4H-carborundum (P63mc), Nb at the C position, polytype 4H, site C(k), defect charge +1, Nb off-site after relaxation, defect density 1e20 cm^-3, scattering by free carriers excluded, direction-averaged; PBEsol (partly with r²SCAN force constants) + T-matrix and Boltzmann transport (remark: the same calculation in r2SCAN missed its lab check on dopants that give free carriers; the defect's scattering is probably a little low; from a small supercell, whose images affect the defect strongly); reduction of the lattice thermal conductivity at 300 K 71 %; added thermal resistivity at 300 K 5.7 m K/kW
IGZO (ZnInGaO4) (R3m), Al at the Zn position, ordered host, defect charge +1, defect density 1E20/cm³, carrier scattering of phonons omitted, direction-averaged; r²SCAN + T-matrix and Boltzmann transport (remark: this method missed its lab check on dopants that give free carriers; the defect's scattering is probably a little low; the real, disordered material conducts heat much less well; probably a little high, from the phonon mesh); reduction of the lattice thermal conductivity at 300 K 9.1 %; added thermal resistivity at 300 K 4.0 m K/kW
C (Fd-3m), Hf on C's site, neutral, 1e20 defects/cm³; HSE06 (partly with r²SCAN force constants) + T-matrix and Boltzmann transport (remark: the same calculation in r2SCAN missed its lab check; from a small supercell, whose images affect the defect strongly); reduction of the lattice thermal conductivity at 300 K 86 %; added thermal resistivity at 300 K 2.3 m K/kW
wurtzite AlN (P63mc), Zn on Al's site, charge -1, no free-carrier scattering, 1e20 defects/cm³, averaged over directions; r²SCAN + T-matrix and Boltzmann transport (remark: this method missed its lab check on dopants that give free carriers; the defect's scattering is probably a little low); reduction of the lattice thermal conductivity at 300 K 52 %; added thermal resistivity at 300 K 3.1 m K/kW